Computed values

Task: estimate the HSE06 result for a Si vacancy with 2 N in place of 2 C beside it near the interface of SiO2 on the polar faces of 4H-SiC (3.2 Å into the 4H-SiC from interface 1, the Si face, (0001), of 4H-SiC against SiO2) (remark: one site in one model; a broken-symmetry spin state; this method missed its lab check).
Answer: position of the 0/-1 charge transition level relative to the valence-band maximum of 4H-SiC 1.41 eV